First-principles data

1. LaAsO$_4$ in #88, temperature: 300: Boltzmann equation in PET-MAD, on a structure that the potential relaxed and DFT didn't κ$_C$/(κ$_P$ + κ$_C$) at 300 K (phonon BTE, ML potential) 3.62 %, four-phonon scattering fraction for heat-carrying phonons at 300 K (BTE, MLIP) 4.7 %, phonon MFP at 50% of cumulative κ$_L$ at 300 K from the Boltzmann transport equation with an MLIP 29.9 nm, BTE-calculated a-axis lattice thermal conductivity κ$_L$ at T = 300 K using a machine learning potential (MLP) 7.88 W/(m K), lattice thermal conductivity along the b axis at 300 K from the Boltzmann transport equation with a machine-learning potential 7.88 W/(m K), κ$_L$,c(300 K) from MLIP + phonon BTE 4.93 W/(m K)
2. TaVCo$_2$Si$_2$ in #31: DFT (r2SCAN) (remark: the magnetic order is undecided) maximum atomic magnetic moment μ$_{max}$ 0.41 Bohr magnetons, magnetic polarization J 0.00 T, magnitude of the spin polarization at the Fermi level 0.00 %, ferromagnetic stabilization energy relative to the lowest competing magnetic order -1 meV per magnetic atom
3. ScMg$_7$N$_2$ in #164: DFT-PBEsol atomic volume 18.0 Å3/atom
4. Hf3Ta2Si3B in P63/mcm: DFT (r2SCAN) atomic volume 15.7 Å3/atom
5. Nb$_2$Ni in #69, (117) slab, spin-unpolarized: DFT (r2SCAN) vacuum work function 4.02 eV
6. NaLa$_8$LuSi$_6$O$_{26}$ in #143: DFT (r2SCAN) mass density 5.44 g/cc, cohesive energy (E$_{coh}$) 6.82 eV/atom
7. Ag3AuIn2Ga2Te8 in P-4, temperature: 900, bands: hse06, carriers: holes, doping: 19: phonons at Γ and the response to a field (r2SCAN+rVV10) ε$_s$ (AMSET input) 13.9, effective PO phonon energy ħω_PO 14 meV
8. ThNi$_2$Si$_2$ in #129: DFT (r2SCAN) γ$_{min}$ for Γ-point modes with ω > 50 cm⁻¹ 1.46, Grüneisen parameter γ of the highest Γ-point mode 1.46, dω/dP of the highest-frequency Γ-point mode 3.15 cm⁻¹ per GPa, ω$_{max}$(Γ) without LO-TO splitting 349 1/cm, pressure coefficient of the highest-frequency Raman mode 4.03 cm⁻¹ per GPa, bulk modulus B under hydrostatic conditions 161 GPa